LAK on r2SCAN geometries run on amorphous mixed oxide of indium, gallium and zinc in the atomic proportions 10:1:1, O atom (bonded to 3 In and 1 Ga at 1.89 to 2.33 Å), defect-free, quenched sample 3 (remark: such values missed their lab check; a learned potential made the glass) finished: ¹⁷O quadrupole coupling C_Q (eQV_zz/h) = 3.71 MHz
LAK on r2SCAN geometries run on amorphous In-Ga-Zn oxide (In:Ga:Zn = 4:2:3), O atom (bonded to 3 In and 1 Zn; 2.89 Å from the defect) at an O vacancy holding one H (charge +1; as H on metal; the missing O was bonded to 1 In, 1 Ga and 1 Zn; nearest metals Ga at 1.8 Å, In at 2.1 Å, Zn at 2.4 Å, In at 3.2 Å and Zn at 3.3 Å) (remark: such values missed their lab check; a learned potential made the glass) finished: ¹⁷O quadrupole coupling C_Q (eQV_zz/h) = -1.18 MHz
LAK on r2SCAN geometries run on amorphous InGaZnO4 of low density (5.53 g/cm³), O atom (bonded to 2 In and 1 Ga; 2.23 Å from the defect) at an O vacancy (charge +2; the missing O was bonded to 2 In, 1 Ga and 1 Zn; nearest metals Ga at 2.0 Å, Zn at 2.0 Å, In at 2.2 Å, In at 2.7 Å and In at 2.8 Å) (remark: such values missed their lab check; a learned potential made the glass) finished: ¹⁷O quadrupole coupling C_Q (eQV_zz/h) = 6.32 MHz
LAK on r2SCAN geometries run on amorphous mixed oxide of indium, gallium and zinc in the atomic proportions 2:1:3, O atom (bonded to 1 Ga and 2 Zn; 2.82 Å from the defect) at an O vacancy holding one H (charge +1; as H on metal; the missing O was bonded to 2 In, 1 Ga and 1 Zn; nearest metals In at 2.1 Å, In at 2.3 Å, Ga at 2.3 Å, Zn at 3.0 Å and Zn at 3.4 Å) (remark: such values missed their lab check; a learned potential made the glass) finished: ¹⁷O quadrupole coupling C_Q (eQV_zz/h) = 2.13 MHz
DFT-r2SCAN run on amorphous mixed oxide of indium, gallium and zinc in the atomic proportions 2:1:2, O atom (bonded to 2 Ga and 2 Zn; 2.99 Å from the defect) at interstitial H (charge +1; as a hydroxyl; nearest metals Ga at 2.3 Å, Ga at 2.3 Å, Zn at 2.7 Å, In at 2.8 Å and Zn at 3.0 Å) (remark: such values missed their lab check; a learned potential made the glass) finished: ¹⁷O quadrupole coupling C_Q (eQV_zz/h) = 4.40 MHz, asymmetry η_Q of the quadrupole coupling tensor = 0.71
HSE06 on r2SCAN geometries run on amorphous mixed oxide of indium, gallium and zinc in the atomic proportions 2:2:1, O atom (bonded to 1 In, 2 Ga and 1 Zn; 3.78 Å from the defect) at interstitial H (charge +1; as a hydroxyl; nearest metals In at 2.4 Å, In at 2.6 Å, Ga at 2.7 Å, In at 3.1 Å and In at 3.3 Å) (remark: such values missed their lab check; a learned potential made the glass; includes a lasting rearrangement of the glass) finished: ¹⁷O quadrupole coupling C_Q (eQV_zz/h) = -2.46 MHz
r2SCAN with semicore states run on amorphous mixed oxide of indium, gallium and zinc in the atomic proportions 1:3:2, O atom (bonded to 1 In and 2 Ga at 1.82 to 2.09 Å), defect-free, quenched sample 2 (remark: such values missed their lab check; a learned potential made the glass) finished: ¹⁷O quadrupole coupling C_Q (eQV_zz/h) = 4.48 MHz
r2SCAN with semicore states run on amorphous In-Zn oxide (In:Zn = 1:2), O atom (bonded to 1 In and 3 Zn at 1.91 to 2.18 Å) (the lower in coupling of 2 such), defect-free, quenched sample 1 (remark: such values missed their lab check; a learned potential made the glass; the sign means little, as η is near 1) finished: ¹⁷O quadrupole coupling C_Q (eQV_zz/h) = 1.41 MHz
HSE06 on r2SCAN geometries run on amorphous mixed oxide of indium, gallium and zinc in the atomic proportions 3:1:2, O atom (bonded to 1 In, 1 Ga and 1 Zn; 3.42 Å from the defect) at an O vacancy holding two H (charge +2; as one H on metal and a hydroxyl; the missing O was bonded to 2 In and 1 Ga; nearest metals In at 2.1 Å, In at 2.4 Å, Ga at 2.4 Å, Ga at 3.2 Å and Zn at 3.5 Å) (remark: such values missed their lab check; a learned potential made the glass; the sign means little, as η is near 1) finished: ¹⁷O quadrupole coupling C_Q (eQV_zz/h) = 3.64 MHz
LAK on r2SCAN geometries run on amorphous In-Ga-Zn oxide (In:Ga:Zn = 1:1:2), O atom (bonded to 3 In and 1 Ga at 1.85 to 2.37 Å), defect-free, quenched sample 3 (remark: such values missed their lab check; a learned potential made the glass) finished: ¹⁷O quadrupole coupling C_Q (eQV_zz/h) = -3.07 MHz
HSE06 on r2SCAN geometries run on amorphous mixed oxide of indium, gallium and zinc in the atomic proportions 1:3:6, O atom (bonded to 2 Ga and 1 Zn; 3.86 Å from the defect) at an O vacancy (charge +2; the missing O was bonded to 1 Ga and 3 Zn; nearest metals Zn at 2.2 Å, Ga at 2.5 Å, Zn at 2.6 Å, Zn at 2.7 Å and Zn at 3.4 Å) (remark: such values missed their lab check; a learned potential made the glass) finished: ¹⁷O quadrupole coupling C_Q (eQV_zz/h) = 5.27 MHz
DFT-r2SCAN run on a-InZnO (In:Zn = 5:1), O atom (bonded to 3 In; 3.87 Å from the defect) at interstitial H (charge +1; as a hydroxyl; nearest metals In at 2.6 Å, In at 2.7 Å, In at 2.7 Å, In at 2.8 Å and In at 3.0 Å) (remark: such values missed their lab check; a learned potential made the glass) finished: ¹⁷O quadrupole coupling C_Q (eQV_zz/h) = 3.44 MHz, asymmetry η_Q of the quadrupole coupling tensor = 0.81
LAK on r2SCAN geometries run on amorphous In2O3, O atom (bonded to 4 In; 2.53 Å from the defect) at interstitial H (charge +1; as a hydroxyl; nearest metals In at 2.7 Å, In at 2.7 Å, In at 2.7 Å, In at 2.8 Å and In at 2.9 Å) (remark: such values missed their lab check; a learned potential made the glass) finished: ¹⁷O quadrupole coupling C_Q (eQV_zz/h) = 2.04 MHz
LAK on r2SCAN geometries run on a-InGaO (In:Ga = 3:1), O atom (bonded to 1 In and 2 Ga; 3.44 Å from the defect) at an O vacancy holding one H (charge +1; as H on metal; the missing O was bonded to 1 In and 2 Ga; nearest metals Ga at 1.8 Å, Ga at 2.2 Å, In at 2.3 Å, In at 3.2 Å and Ga at 3.2 Å) (remark: such values missed their lab check; a learned potential made the glass) finished: ¹⁷O quadrupole coupling C_Q (eQV_zz/h) = 5.79 MHz
DFT-r2SCAN run on amorphous mixed oxide of indium, gallium and zinc in the atomic proportions 3:1:1, O atom (bonded to 2 In and 2 Zn; 3.27 Å from the defect) at an O vacancy holding one H (charge -1; as H on metal; the missing O was bonded to 2 In and 1 Zn; nearest metals In at 1.6 Å, In at 2.1 Å, In at 2.2 Å, Zn at 2.6 Å and Zn at 3.1 Å) (remark: such values missed their lab check; a learned potential made the glass; it may ionize in a larger cell; metals trap two of the electrons, and in HSE06 such forms are almost never as stable as charge +1) finished: ¹⁷O quadrupole coupling C_Q (eQV_zz/h) = -2.60 MHz, asymmetry η_Q of the quadrupole coupling tensor = 0.82
DFT-r2SCAN run on amorphous mixed oxide of indium, gallium and zinc in the atomic proportions 1:2:1, O atom (bonded to 2 In and 1 Ga at 1.86 to 2.17 Å), defect-free, quenched sample 3 (remark: such values missed their lab check; a learned potential made the glass) finished: ¹⁷O quadrupole coupling C_Q (eQV_zz/h) = 3.75 MHz, asymmetry η_Q of the quadrupole coupling tensor = 0.47
DFT-r2SCAN run on a-InGaO (In:Ga = 1:1), O atom (bonded to 3 In and 1 Ga; 3.65 Å from the defect) at interstitial H (charge -1; as H on metal; nearest metals Ga at 1.7 Å, In at 2.0 Å, Ga at 2.7 Å, In at 3.3 Å and In at 3.3 Å) (remark: such values missed their lab check; a learned potential made the glass; usually not the lowest form at this charge) finished: ¹⁷O quadrupole coupling C_Q (eQV_zz/h) = -3.13 MHz, asymmetry η_Q of the quadrupole coupling tensor = 0.41
DFT-r2SCAN run on a-InGaO (In:Ga = 1:5), O atom (bonded to 1 In and 2 Ga; 3.12 Å from the defect) at an O vacancy (charge 0; the missing O was bonded to 1 In and 2 Ga; nearest metals In at 1.5 Å, Ga at 1.8 Å, Ga at 2.5 Å, Ga at 3.4 Å and Ga at 3.7 Å) (remark: such values missed their lab check; a learned potential made the glass) finished: ¹⁷O quadrupole coupling C_Q (eQV_zz/h) = 3.82 MHz, asymmetry η_Q of the quadrupole coupling tensor = 0.14
LAK on r2SCAN geometries run on amorphous mixed oxide of indium, gallium and zinc in the atomic proportions 5:1:3, O atom (bonded to 2 In and 2 Zn at 2.00 to 2.18 Å), defect-free, quenched sample 1 (remark: such values missed their lab check; a learned potential made the glass) finished: ¹⁷O quadrupole coupling C_Q (eQV_zz/h) = 0.95 MHz
LAK on r2SCAN geometries run on a-InGaO (In:Ga = 1:2), O atom (bonded to 1 In and 2 Ga; 3.46 Å from the defect) at interstitial H (charge -1; as H on metal; nearest metals Ga at 1.5 Å, Ga at 2.2 Å, Ga at 2.8 Å, Ga at 3.1 Å and Ga at 3.7 Å) (remark: such values missed their lab check; a learned potential made the glass; usually not the lowest form at this charge; includes a lasting rearrangement of the glass) finished: ¹⁷O quadrupole coupling C_Q (eQV_zz/h) = 5.12 MHz
HSE06 on r2SCAN geometries run on amorphous In-Zn oxide (In:Zn = 1:5), O atom (of a hydroxyl; neighbours Zn at 1.96 Å (which has 4 O), Zn at 1.97 Å (4 O); H at 0.967 Å; 0.97 Å from the defect) at interstitial H (charge -1; as a hydroxyl; nearest metals Zn at 2.4 Å, Zn at 2.4 Å, Zn at 2.6 Å, Zn at 2.8 Å and Zn at 2.9 Å) (remark: such values missed their lab check; a learned potential made the glass; it may ionize in a larger cell; metals trap two of the electrons, and in HSE06 such forms are almost never as stable as charge +1; includes a lasting rearrangement of the glass) finished: ¹⁷O quadrupole coupling C_Q (eQV_zz/h) = -7.04 MHz, asymmetry η_Q of the quadrupole coupling tensor = 0.33
DFT-r2SCAN run on amorphous mixed oxide of indium, gallium and zinc in the atomic proportions 2:3:1, O atom (bonded to 4 In at 2.07 to 2.33 Å), defect-free, quenched sample 1 (remark: such values missed their lab check; a learned potential made the glass) finished: ¹⁷O quadrupole coupling C_Q (eQV_zz/h) = -2.35 MHz, asymmetry η_Q of the quadrupole coupling tensor = 0.41